Task: estimate the r2SCAN result for Ru6Si in Cmcm, #63.
Answer: total magnetic moment per atom 0.00 μB per atom

Task: estimate the r2SCAN+rVV10 result for MnRu2Se5 in R3m, #160 (remark: the magnetic order is undecided).
Answer: total magnetic moment per atom 0.00 μB per atom

Q: What does PBEsol give for MnFe2B in Pnma, #62?
A: The total magnetic moment per atom is 0.91 μB per atom.

Q: What does r2SCAN give for Ta2Zn4N in I4122, #98?
A: The total magnetic moment per atom is 0.00 μB per atom.

Q: What does r2SCAN+U give for cobalt metaborate in Cc, #9?
A: The total magnetic moment per atom is 0.00 μB per atom.

Q: What does r2SCAN+U give for AgTiO2 in R-3m, #166?
A: The total magnetic moment per atom is 0.00 μB per atom.

Task: estimate the r2SCAN+rVV10 result for CaRhAs in P213, #198.
Answer: total magnetic moment per atom 0.00 μB per atom

Task: estimate the r2SCAN result for YThMn4Ge4 in P4/mmm, #123.
Answer: total magnetic moment per atom 0.00 μB per atom

Task: estimate the r2SCAN result for SrGePN3 in I-4.
Answer: total magnetic moment per atom 0.00 μB per atom

Task: estimate the r2SCAN result for quartz-type germanium dioxide.
Answer: total magnetic moment per atom 0.00 μB per atom

Task: estimate the r2SCAN result for YMgAuO3 in P63mc, #186.
Answer: total magnetic moment per atom 0.00 μB per atom

Q: What does r2SCAN give for Zr2Ge3 in Immm, #71?
A: The total magnetic moment per atom is 0.00 μB per atom.

Task: estimate the r2SCAN+U result for TiGeO2 in P-1, #2.
Answer: total magnetic moment per atom 0.00 μB per atom

Task: estimate the r2SCAN result for W2SiO6 in R3m, #160.
Answer: total magnetic moment per atom 0.00 μB per atom

Task: estimate the r2SCAN+U result for La4Ti2ReO12 in R-3, #148.
Answer: total magnetic moment per atom 0.00 μB per atom

Q: What does r2SCAN give for B20 ruthenium monosilicide?
A: The total magnetic moment per atom is 0.00 μB per atom.